Calculated properties

crystal & system & functional & remark & result \\
\hline
a free-standing (001) film of 2 cation layers cut from monoclinic (P21/c) HfO2 & bare & HSE06 on r2SCAN+rVV10 geometries & not checked against measurements; it may have no barrier to the lower form; only metastable & surface energy γ (mean of both faces) 1.86 J/m^2; excess energy over the monoclinic bulk crystal (space group P21/c) 1527.4 meV per cation; magnitude of the vacuum potential step across the slab 0.00 eV \\
a free-standing (100) film of 8 cation layers cut from tetragonal (P42/nmc) ZrO2 & indexed on a 3.6 × 3.6 × 5.2 Å cell, at +1.5% biaxial strain, bare & one-shot HSE06 on r2SCAN+rVV10 orbitals and geometries & not checked against measurements; it may have no barrier to the lower form; only metastable & surface energy γ (mean of both faces, relative to the equally strained crystal) 1.60 J/m^2; E − E$_{bulk}$(monoclinic P21/c, unstrained) 591.5 meV per cation \\